Simulation summary

Q: What does r²SCAN give for GaRbO$_{2}$ (space group I$\bar{4}$2d)?
A: The calculated E$_{g}$ is 3.8 eV.

Task: estimate the HSE result for CsCe2AgS5 (space group I4/mcm).
Answer: calculated E$_{g}$ 1.1 eV

Q: What does HSE give for CeLiCsSe$_{3}$ (space group P2$_{1}$/m)?
A: The calculated E$_{g}$ is 1.8 eV.

Q: What does HSE give for Cu3FeSe4 (space group Pmn21)?
A: The calculated E$_{g}$ is 0.0 eV.

Task: estimate the r2SCAN+rVV10 result for C$_{3}$H$_{3}$BrN$_{2}$ (space group P2$_{1}$/c).
Answer: calculated E$_{g}$ 4.3 eV

Q: What does HSE give for YbY2Se4 (space group Pnma)?
A: The calculated E$_{g}$ is 1.0 eV.

Q: What does HSE give for Mg$_{4}$B$_{6}$O$_{12}$Se (space group I$\bar{4}$3m)?
A: The calculated E$_{g}$ is 6.8 eV.

Task: estimate the HSE result for NaLiCoO3 (space group C2/c).
Answer: calculated E$_{g}$ 2.3 eV

Task: estimate the HSE result for BiAs3Se6 (space group P21/m).
Answer: calculated E$_{g}$ 1.0 eV

Task: estimate the HSE result for RaBiBS4 (space group C2/m).
Answer: calculated E$_{g}$ 2.8 eV

Q: What does r²SCAN give for TiTe (space group Pnma)?
A: The calculated E$_{g}$ is 0.0 eV.

Task: estimate the r²SCAN result for ScAuSi (space group P21/m).
Answer: calculated E$_{g}$ 0.0 eV

Q: What does HSE give for Ge$_{2}$SiAs$_{3}$ (space group C2/m)?
A: The calculated E$_{g}$ is 1.2 eV.

Q: What does HSE give for C4H5DyN2O7S (space group #14) (remark: 4f levels left out)?
A: The calculated E$_{g}$ is 4.8 eV.

Task: estimate the HSE result for Ca3Ni2V3O12 (space group I-42d).
Answer: calculated E$_{g}$ 2.0 eV

Q: What does HSE give for AgPdS$_{2}$O$_{8}$ (space group P$\bar{1}$)?
A: The calculated E$_{g}$ is 2.2 eV.

Task: estimate the HSE result for Rh$_{8}$Bi$_{8}$O$_{27}$ (space group R3m).
Answer: calculated E$_{g}$ 0.0 eV

Q: What does r²SCAN give for RhCuSiS$_{4}$ (space group Imma)?
A: The calculated E$_{g}$ is 1.1 eV.

Task: estimate the HSE result for C$_{6}$H$_{4}$Br$_{2}$O$_{2}$S (space group Cc).
Answer: calculated E$_{g}$ 4.0 eV

Q: What does HSE give for In$_{3}$PtNa$_{3}$O$_{8}$ (space group R$\bar{3}$m)?
A: The calculated E$_{g}$ is 3.5 eV.

Task: estimate the HSE result for TiAt$_{2}$Br (space group Amm2).
Answer: calculated E$_{g}$ 1.5 eV

Q: What does HSE give for Bi$_{2}$Eu$_{4}$O (space group I4/mmm)?
A: The calculated E$_{g}$ is 0.0 eV.

Q: What does HSE give for Ba6BiSb2As (space group P21/c)?
A: The calculated E$_{g}$ is 1.2 eV.

Q: What does HSE give for Ti$_{2}$CoSe$_{4}$ (space group C2/m)?
A: The calculated E$_{g}$ is 0.0 eV.